When orthorhombic VO (vanadium(II) oxide) in Pmmn, No. 59 (temperature: 300, mass of: V, mass: 24.3) is calculated with Boltzmann equation in r2SCAN+U, with V's mass set to 24.3 (remark: without scattering by spins), the lattice thermal conductivity along b at 300 K by the Boltzmann equation in r2SCAN+U, with one element's mass changed is 103.64 W/(m K) and the lattice thermal conductivity along c at 300 K by the Boltzmann equation in r2SCAN+U, with one element's mass changed is 92.75 W/(m K).
When monoclinic Sm₂NiPtO₆ in P2₁/c, No. 14 (temperature: 300, grain: 50, mass of: Sm, mass: 40.1) is calculated with Boltzmann equation in r2SCAN+U, with Sm's mass set to 40.1 (remark: without scattering by spins), the lattice thermal conductivity along b at 300 K by the Boltzmann equation in r2SCAN+U, with one element's mass changed is 7.08 W/(m K), the lattice thermal conductivity along c at 300 K by the Boltzmann equation in r2SCAN+U, with one element's mass changed is 6.26 W/(m K) and the mean lattice thermal conductivity in grains of 50 nm at 300 K by the Boltzmann equation in r2SCAN+U, with one element's mass changed is 4.32 W/(m K).
When rhombohedral MgNi₄O₈ in R3̄m, No. 166 (temperature: 300, mass of: O, mass: 32.0) is calculated with Boltzmann equation in r2SCAN+U, with O's mass set to 32 (remark: without scattering by spins), the lattice thermal conductivity along b at 300 K by the Boltzmann equation in r2SCAN+U, with one element's mass changed is 32.21 W/(m K) and the lattice thermal conductivity along c at 300 K by the Boltzmann equation in r2SCAN+U, with one element's mass changed is 7.03 W/(m K).
We ran Boltzmann equation in r2SCAN+U, with Sb's mass set to 209 on Fe2Al2Sb2O9 in Pbam (temperature: 300, mass of: Sb, mass: 209.0) (remark: without scattering by spins) and found that its lattice thermal conductivity along b at 300 K by the Boltzmann equation in r2SCAN+U, with one element's mass changed is 8.69 W/(m K) and its lattice thermal conductivity along c at 300 K by the Boltzmann equation in r2SCAN+U, with one element's mass changed is 11.22 W/(m K).
We ran Boltzmann equation in r2SCAN+U, with Ca's mass set to 89 on monoclinic Ca₂TaMoO₆ in P2₁/c, No. 14 (temperature: 300, grain: 50, mass of: Ca, mass: 89.0) (remark: without scattering by spins) and found that its lattice thermal conductivity along b at 300 K by the Boltzmann equation in r2SCAN+U, with one element's mass changed is 5.84 W/(m K), its lattice thermal conductivity along c at 300 K by the Boltzmann equation in r2SCAN+U, with one element's mass changed is 5.97 W/(m K) and its mean lattice thermal conductivity in grains of 50 nm at 300 K by the Boltzmann equation in r2SCAN+U, with one element's mass changed is 3.09 W/(m K).
We ran Boltzmann equation in r2SCAN+U, with Mg's mass set to 300 on cubic MgMo₂O₄ in Fd3̄m, No. 227 (temperature: 300, grain: 50, mass of: Mg, mass: 300.0) (remark: without scattering by spins) and found that its lattice thermal conductivity along b at 300 K by the Boltzmann equation in r2SCAN+U, with one element's mass changed is 16.72 W/(m K), its lattice thermal conductivity along c at 300 K by the Boltzmann equation in r2SCAN+U, with one element's mass changed is 16.72 W/(m K) and its mean lattice thermal conductivity in grains of 50 nm at 300 K by the Boltzmann equation in r2SCAN+U, with one element's mass changed is 6.12 W/(m K).
We ran Boltzmann equation in r2SCAN+U, with Mg's mass set to 50.9 on orthorhombic CsMgVF₆ in Imma, No. 74 (temperature: 300, mass of: Mg, mass: 50.9) (remark: without scattering by spins) and found that its lattice thermal conductivity along b at 300 K by the Boltzmann equation in r2SCAN+U, with one element's mass changed is 1.56 W/(m K) and its lattice thermal conductivity along c at 300 K by the Boltzmann equation in r2SCAN+U, with one element's mass changed is 1.43 W/(m K).
We ran Boltzmann equation in r2SCAN+U, with Y's mass set to 138.9 on orthorhombic YMoO₃ in Pnma, No. 62 (temperature: 300, mass of: Y, mass: 138.9) (remark: without scattering by spins) and found that its lattice thermal conductivity along b at 300 K by the Boltzmann equation in r2SCAN+U, with one element's mass changed is 1.97 W/(m K) and its lattice thermal conductivity along c at 300 K by the Boltzmann equation in r2SCAN+U, with one element's mass changed is 1.46 W/(m K).
When orthorhombic MgFeCrO₄ in Imma, No. 74 (temperature: 300, mass of: Mg, mass: 137.3) is calculated with Boltzmann equation in r2SCAN+U, with Mg's mass set to 137.3 (remark: without scattering by spins), the lattice thermal conductivity along b at 300 K by the Boltzmann equation in r2SCAN+U, with one element's mass changed is 25.74 W/(m K) and the lattice thermal conductivity along c at 300 K by the Boltzmann equation in r2SCAN+U, with one element's mass changed is 22.98 W/(m K).
When NiAsO3 in P-31m (temperature: 300, mass of: O, mass: 300.0) is calculated with Boltzmann equation in r2SCAN+U, with O's mass set to 300 (remark: without scattering by spins), the lattice thermal conductivity along b at 300 K by the Boltzmann equation in r2SCAN+U, with one element's mass changed is 7.04 W/(m K) and the lattice thermal conductivity along c at 300 K by the Boltzmann equation in r2SCAN+U, with one element's mass changed is 4.53 W/(m K).
We ran Boltzmann equation in r2SCAN+U, with Li's mass set to 2 on monoclinic Li₄CrSbO₆ in C2, No. 5 (temperature: 300, mass of: Li, mass: 2.0) (remark: without scattering by spins) and found that its lattice thermal conductivity along b at 300 K by the Boltzmann equation in r2SCAN+U, with one element's mass changed is 8.03 W/(m K) and its lattice thermal conductivity along c at 300 K by the Boltzmann equation in r2SCAN+U, with one element's mass changed is 4.73 W/(m K).
We ran Boltzmann equation in r2SCAN+U, with Ra's mass set to 137.3 on hexagonal Ra₂CrNbO₆ in P6₃/mmc, No. 194 (temperature: 300, mass of: Ra, mass: 137.3) (remark: without scattering by spins) and found that its lattice thermal conductivity along b at 300 K by the Boltzmann equation in r2SCAN+U, with one element's mass changed is 4.58 W/(m K) and its lattice thermal conductivity along c at 300 K by the Boltzmann equation in r2SCAN+U, with one element's mass changed is 4.82 W/(m K).
We ran Boltzmann equation in r2SCAN+U, with As's mass set to 31 on monoclinic BaMn₂O(AsO₄)₂ in C2, No. 5 (temperature: 300, mass of: As, mass: 31.0) (remark: without scattering by spins) and found that its lattice thermal conductivity along b at 300 K by the Boltzmann equation in r2SCAN+U, with one element's mass changed is 2.55 W/(m K) and its lattice thermal conductivity along c at 300 K by the Boltzmann equation in r2SCAN+U, with one element's mass changed is 2.01 W/(m K).
When trigonal Mg₂VO₃ in P3̄m1, No. 164 (temperature: 300, mass of: V, mass: 24.3) is calculated with Boltzmann equation in r2SCAN+U, with V's mass set to 24.3 (remark: without scattering by spins), the lattice thermal conductivity along b at 300 K by the Boltzmann equation in r2SCAN+U, with one element's mass changed is 41.55 W/(m K) and the lattice thermal conductivity along c at 300 K by the Boltzmann equation in r2SCAN+U, with one element's mass changed is 43.79 W/(m K).